Computed values

Calculations on monoclinic Al$_2$Cu$_2$TeSe$_3$(001) surface [#5] with r2SCAN+rVV10 yield an E$_{surf}$ of 0.6 J/m². Calculations on monoclinic ZnInAlS$_4$ (zinc indium aluminum sulfide) [#11] with r2SCAN+rVV10 yield a volume per atom of 21 Å^3/atom. With r²SCAN, we obtain for orthorhombic Co$_2$Ga intermetallic [#62] a compression modulus of 163 GPa. With r²SCAN, we obtain for hexagonal indium manganite [#194] a compression modulus of 193 GPa.